Simulation summary

ordered Mg0.75Zn0.25O (P-6m2, #187), uniaxially strained by +3% along [11-20], zero transverse strain
functional: PET-OMAD-S (machine-learned potential)
E(ε) − E(0): 5.440 meV atom⁻¹
σ_uniaxial (tensile > 0): 5.085 GPa

ZnAgIn2Al6 (Amm2)
functional: BLYP
remark: doubtful: it includes the strain energy of another functional's geometry
mixing energy relative to ZnInAl3 and AgInAl3 in the Cm structure: -3.227 meV atom⁻¹

Ti2NbSi2 (P4/mbm, #127)
functional: OFR2
density of states within about 0.2 eV of the Fermi energy: 0.466 states/eV per atom

Ga4BAs5 (I-4m2, #119)
functional: HSE06 hybrid DFT
lowest zone-centre optic mode frequency (negative when imaginary): 65.10 cm-1